Compound; Symmetry; System; Theory; Remark; Result
Li3BaAg; P21/m; -; r²SCAN+rVV10; -; "shear modulus of elasticity 6 GPa; E 17 GPa"
Ir-Cu-Al compound IrCuAl2; Cmme, no. 67; -; r2SCAN; -; magnetization M 0.00 Bohr magnetons per atom
CoTaTe3; P21/m; (100) surface; r²SCAN+rVV10; -; work function φ 4.82 eV
Mg3RhSn; Cmcm; (041) surface; PBEsol; -; γ_surf 1.01 J/m²
nickel aluminum silicide (Ni6AlSi); Fm-3m, no. 225; -; r2SCAN; -; bulk modulus B 221 GPa
PbZrO4; P2/c; -; r2SCAN; -; "shear modulus of elasticity 61 GPa; E 161 GPa"
ordered Ge0.5Si0.5O2; I-4, no. 82; -; r2SCAN; -; bulk modulus B 28 GPa
Mg-Pt-Bi compound MgPtBi; F-43m, no. 216; -; r2SCAN; -; atomic volume 22.5 Å³ per atom
rubidium tantalum selenide (Rb3TaSe4); Pnma, no. 62; -; HSE06; -; calculated smallest direct band-gap energy E_g,dir 3.17 eV
MgGeTeO6; P312, no. 149; -; r2SCAN; -; "density 5.47 g/cm^3; energy relative to competing phases -2 meV per atom; atomization energy per atom 4.56 eV/atom"
Sr3(BO3)2; Pnnm, no. 58; hydrogen at an interstitial site (H_{i}); the study of a defect (r²SCAN, against HSE06's band edges); -; formation energy of the defect with the Fermi level at mid-gap, under growth conditions that favour it 1.36 eV
Sc5Pb3; P63/mcm; -; r²SCAN+rVV10; the magnetic order is undecided; "largest local moment 0.06 Bohr magnetons; magnetization 0.03 T; absolute DOS spin polarization at E_F 6 %; energy of the lowest non-ferromagnetic order relative to the ferromagnetic state 0.0 meV per magnetic atom"